PBE predicts that Ni2HgSi (P4/mmm) (at 8 GPa) has a near-Fermi-level density of states (DOS, window half-width ≈ 0.2 eV) of 0.340 states/eV per atom and a mean Fermi velocity ⟨v_F⟩ of 6.316 10⁵ m/s.

LDA predicts that Fe2CoCu (P2/m) has a near-Fermi-level density of states (DOS, window half-width ≈ 0.2 eV) of 0.819 states/eV per atom, a mean Fermi velocity ⟨v_F⟩ of 3.061 10⁵ m/s, a near-E_F spin polarization of -52.46 % and a highest spin magnetic moment among all atomic sites of 2.520 Bohr magnetons.

LDA gives IrRu2NiAl4 (Pmm2) a near-Fermi-level density of states (DOS, window half-width ≈ 0.2 eV) of 0.214 states/eV per atom.

SCAN predicts that PbSiSb2 (R3m) (at 2 GPa) (remark: doubtful: the k-mesh, or the interpolation on it, may be too coarse) has a near-Fermi-level density of states (DOS, window half-width ≈ 0.2 eV) of 0.353 states/eV per atom.

PBEsol predicts that Fe2C (Pnnm) has a near-Fermi-level density of states (DOS, window half-width ≈ 0.2 eV) of 0.816 states/eV per atom, a near-E_F spin polarization of -51.45 % and a highest spin magnetic moment among all atomic sites of 1.584 Bohr magnetons.

r2SCAN+rVV10 gives ZrAlB4 (Pmmm) a near-Fermi-level density of states (DOS, window half-width ≈ 0.2 eV) of 0.145 states/eV per atom.

r2SCAN predicts that WMoN2 (P-6m2) (+5.4% shear strain between [11-20] and [0001]) has a near-Fermi-level density of states (DOS, window half-width ≈ 0.2 eV) of 0.437 states/eV per atom.

LDA predicts that epsilon-ZrH2 (I4/mmm) (at 12 GPa) has a near-Fermi-level density of states (DOS, window half-width ≈ 0.2 eV) of 0.154 states/eV per atom, an intraband plasma frequency ω_p (isotropic average) of 4.091 eV, an in-plane Drude plasma frequency of 4.013 eV, a c-axis Drude plasma frequency of 4.243 eV, a direction-averaged ρλ of 18.61 10⁻¹⁶ Ω m² and an in-plane ρ_0 × λ (⊥ c) of 19.34 10⁻¹⁶ Ω m².

vdW-DF gives Sr2CuO4 (I4/mmm) (-1.5% uniaxial strain along [001]) (remark: doubtful) a near-Fermi-level density of states (DOS, window half-width ≈ 0.2 eV) of 0.577 states/eV per atom.

PBE+D3(BJ) predicts that TiS2 (P-3m1) (-3% biaxial strain in the (0001) plane) has a near-Fermi-level density of states (DOS, window half-width ≈ 0.2 eV) of 0.227 states/eV per atom, a mean Fermi velocity ⟨v_F⟩ of 4.183 10⁵ m/s, a strain energy of 19.80 meV atom⁻¹ and an average of the two in-plane principal stresses (tension taken as positive) of -5.600 GPa.

LAK gives Sn5Si2C3 (Cm) (on the lattice of Ge5Si2C3) (remark: doubtful) a near-Fermi-level density of states (DOS, window half-width ≈ 0.2 eV) of 0.303 states/eV per atom.

PW91 gives Pb2ZrNbO6 (P4/mmm) (+2% uniaxial strain along [001]) a near-Fermi-level density of states (DOS, window half-width ≈ 0.2 eV) of 0.335 states/eV per atom.

r2SCAN gives B2 MgAu (Pm-3m) a near-Fermi-level density of states (DOS, window half-width ≈ 0.2 eV) of 0.268 states/eV per atom, a mean Fermi velocity ⟨v_F⟩ of 14.07 10⁵ m/s, an arithmetic mean of the Voigt and Reuss shear moduli of 33.23 GPa, an aggregate Young's modulus Y (VRH) of 89.12 GPa, a stiffness matrix element C11 of 112.9 GPa and a stiffness matrix element C12 of 83.51 GPa.

PBE gives Nb2AsP (Imm2) (-1.5% biaxial strain in the (001) plane) a near-Fermi-level density of states (DOS, window half-width ≈ 0.2 eV) of 0.194 states/eV per atom, a strain energy of 8.076 meV atom⁻¹ and an average of the two in-plane principal stresses (tension taken as positive) of -5.024 GPa.

revPBE gives PtAl (P-6m2) a near-Fermi-level density of states (DOS, window half-width ≈ 0.2 eV) of 0.272 states/eV per atom and a mean Fermi velocity ⟨v_F⟩ of 9.112 10⁵ m/s.

PBE predicts that PtPdSi (F-43m) has a near-Fermi-level density of states (DOS, window half-width ≈ 0.2 eV) of 0.578 states/eV per atom and a mean Fermi velocity ⟨v_F⟩ of 7.368 10⁵ m/s.

rSCAN gives MoReS4 (P-6m2) (at 2 GPa) a near-Fermi-level density of states (DOS, window half-width ≈ 0.2 eV) of 0.403 states/eV per atom, a near-E_F spin polarization of 44.97 % and a highest spin magnetic moment among all atomic sites of 0.675 Bohr magnetons.

WC predicts that WNi2Al (Fm-3m) has a near-Fermi-level density of states (DOS, window half-width ≈ 0.2 eV) of 0.650 states/eV per atom and a mean Fermi velocity ⟨v_F⟩ of 3.996 10⁵ m/s.

PBEsol predicts that Ni4SiGe3 (Pm) has a near-Fermi-level density of states (DOS, window half-width ≈ 0.2 eV) of 0.270 states/eV per atom.

r2SCAN+rVV10 gives AlBCSe (P3m1) a near-Fermi-level density of states (DOS, window half-width ≈ 0.2 eV) of 0.207 states/eV per atom and a mean Fermi velocity ⟨v_F⟩ of 10.72 10⁵ m/s.

revTPSS predicts that TaWMo2P4 (Amm2) has a near-Fermi-level density of states (DOS, window half-width ≈ 0.2 eV) of 0.391 states/eV per atom.

PBEsol predicts that Ru3Ir2Co (P-3m1) (+1.5% uniaxial strain along [0001]) has a near-Fermi-level density of states (DOS, window half-width ≈ 0.2 eV) of 1.061 states/eV per atom, a near-E_F spin polarization of -8.56 %, a highest spin magnetic moment among all atomic sites of 1.353 Bohr magnetons, a strain energy of 5.186 meV atom⁻¹ and a uniaxial tensile stress (negative in compression) of 8.585 GPa.

PBEsol gives α-ZrSi (Pnma) a near-Fermi-level density of states (DOS, window half-width ≈ 0.2 eV) of 0.239 states/eV per atom.

WC predicts that CaCdGe (P-62m) (remark: doubtful) has a near-Fermi-level density of states (DOS, window half-width ≈ 0.2 eV) of 0.110 states/eV per atom.